{"formula": "MgZnSe2", "sg": "Pmn21", "case": "at 600 K", "xc": "r2SCAN+rVV10", "lattice thermal conductivity within one 100 nm grain (a) [W/(m K)]": 4.0, "lattice thermal conductivity within one 100 nm grain (b) [W/(m K)]": 3.2, "lattice thermal conductivity within one 100 nm grain (c) [W/(m K)]": 3.2}
{"formula": "CaMg₂SbN", "sg": "P4/mmm, #123", "case": "at 600 K", "xc": "DFT (r2SCAN)", "lattice thermal conductivity within one 100 nm grain (a) [W/(m K)]": 2.5, "lattice thermal conductivity within one 100 nm grain (b) [W/(m K)]": 2.5, "lattice thermal conductivity within one 100 nm grain (c) [W/(m K)]": 1.7}
{"formula": "Ca₂PbSi₃O₉", "sg": "P1̄, #2", "case": "at 300 K", "xc": "DFT (r2SCAN)", "lattice thermal conductivity within one 100 nm grain (a) [W/(m K)]": 1.6, "lattice thermal conductivity within one 100 nm grain (b) [W/(m K)]": 1.5, "lattice thermal conductivity within one 100 nm grain (c) [W/(m K)]": 1.2}
{"formula": "MgZn₂S₃", "sg": "Imm2, #44", "case": "at 300 K", "xc": "DFT (r2SCAN)", "lattice thermal conductivity within one 100 nm grain (a) [W/(m K)]": 8.2, "lattice thermal conductivity within one 100 nm grain (b) [W/(m K)]": 5.7, "lattice thermal conductivity within one 100 nm grain (c) [W/(m K)]": 5.9}
{"formula": "Ba₂BeP₂", "sg": "Ibam, #72", "case": "at 300 K", "xc": "r2SCAN+rVV10", "lattice thermal conductivity within one 100 nm grain (a) [W/(m K)]": 1.9, "lattice thermal conductivity within one 100 nm grain (b) [W/(m K)]": 1.5, "lattice thermal conductivity within one 100 nm grain (c) [W/(m K)]": 3.1}
{"formula": "In₃AlO₆", "sg": "R3̄, #148", "case": "at 300 K", "xc": "DFT (r2SCAN)", "lattice thermal conductivity within one 100 nm grain (a) [W/(m K)]": 6.5, "lattice thermal conductivity within one 100 nm grain (b) [W/(m K)]": 6.5, "lattice thermal conductivity within one 100 nm grain (c) [W/(m K)]": 5.2}
{"formula": "Al2GeO4", "sg": "Ama2", "case": "at 300 K", "xc": "DFT (r2SCAN)", "lattice thermal conductivity within one 100 nm grain (a) [W/(m K)]": 6.0, "lattice thermal conductivity within one 100 nm grain (b) [W/(m K)]": 5.6, "lattice thermal conductivity within one 100 nm grain (c) [W/(m K)]": 8.4}
{"formula": "BaCuScTe₂Se", "sg": "Cmcm, #63", "case": "at 300 K", "xc": "r2SCAN+rVV10", "lattice thermal conductivity within one 100 nm grain (a) [W/(m K)]": 2.4, "lattice thermal conductivity within one 100 nm grain (b) [W/(m K)]": 1.2, "lattice thermal conductivity within one 100 nm grain (c) [W/(m K)]": 1.9}
{"formula": "farringtonite-type Co3(PO4)2", "sg": "P21/c", "case": "at 300 K", "xc": "r2SCAN+U", "lattice thermal conductivity within one 100 nm grain (a) [W/(m K)]": 3.7, "lattice thermal conductivity within one 100 nm grain (b) [W/(m K)]": 2.3, "lattice thermal conductivity within one 100 nm grain (c) [W/(m K)]": 3.4}
{"formula": "Ca₅Ga₆O₁₄", "sg": "Cmc2₁, #36", "case": "at 300 K", "xc": "DFT (r2SCAN)", "lattice thermal conductivity within one 100 nm grain (a) [W/(m K)]": 1.8, "lattice thermal conductivity within one 100 nm grain (b) [W/(m K)]": 1.8, "lattice thermal conductivity within one 100 nm grain (c) [W/(m K)]": 1.9}
{"formula": "InAl₂Sb₃", "sg": "Cc, #9", "case": "at 300 K", "xc": "r2SCAN+rVV10", "lattice thermal conductivity within one 100 nm grain (a) [W/(m K)]": 4.9, "lattice thermal conductivity within one 100 nm grain (b) [W/(m K)]": 4.1, "lattice thermal conductivity within one 100 nm grain (c) [W/(m K)]": 4.8}
{"formula": "CoInGaO₄", "sg": "Imma, #74", "case": "at 300 K", "xc": "r2SCAN+U", "lattice thermal conductivity within one 100 nm grain (a) [W/(m K)]": 8.8, "lattice thermal conductivity within one 100 nm grain (b) [W/(m K)]": 9.9, "lattice thermal conductivity within one 100 nm grain (c) [W/(m K)]": 8.1}